DFT results

reaction Ru(Cp)* + O* → Ru(cyclo[CCHCHCHCH])* + OH* on Ru(0001); harmonic transition-state theory on RPBE//rev-vdW-DF2; log10 k_fwd (s⁻¹ per site, unit coverages) at 200 °C: -9.0; log10 k_fwd (s⁻¹ per site, unit coverages) at 300 °C: -5.3; log10 k_fwd (s⁻¹ per site, unit coverages) at 400 °C: -2.7; common logarithm of the rate constant of the back reaction in s⁻¹ per site, at 300 °C and unit coverages: 5.8
reaction of adsorbed cyclo[C(CCH2)CHCH(O)CHCHCH] with adsorbed O to adsorbed cyclo[C(CCH)CHCH(O)CHCHCH] and OH on Mo(111); harmonic transition-state theory on optB88-vdW//rev-vdW-DF2 (remark: the same calculation in rev-vdW-DF2 missed its lab check on barriers); log10 k_fwd (s⁻¹ per site, unit coverages) at 200 °C: 3.0; log10 k_fwd (s⁻¹ per site, unit coverages) at 300 °C: 4.7; log10 k_fwd (s⁻¹ per site, unit coverages) at 400 °C: 6.0; common logarithm of the rate constant of the back reaction in s⁻¹ per site, at 300 °C and unit coverages: 7.7
loss of one H atom from adsorbed HN(CH3)2 to the Rh(111) surface, leaving N(CH3)2* and H*; harmonic transition-state theory on r2SCAN+rVV10//rev-vdW-DF2 (remark: the same calculation in rev-vdW-DF2 missed its lab check on barriers; the slab's lower magnetic state isn't used); log10 kf(200 °C) in s⁻¹: 2.5; log10 kf(300 °C) in s⁻¹: 4.4; log10 kf(400 °C) in s⁻¹: 5.8; common logarithm of the rate constant of the back reaction in s⁻¹ per site, at 300 °C and unit coverages: 3.6; log10 of the probability of reaction per surface impingement from the gas at 300 °C: -0.1
loss of one H atom from adsorbed CH2CHC(O)CHCCC to the Ir(211) surface, leaving CH2CC(O)CHCCC* and H*; harmonic transition-state theory on optB88-vdW//rev-vdW-DF2 (remark: the same calculation in rev-vdW-DF2 missed its lab check on barriers; the barrier may be far too high, as the path may not begin at the reactant's lowest pose); log10 kf(200 °C) in s⁻¹: 6.1; log10 kf(300 °C) in s⁻¹: 7.5; log10 kf(400 °C) in s⁻¹: 8.4; common logarithm of the rate constant of the back reaction in s⁻¹ per site, at 300 °C and unit coverages: 6.6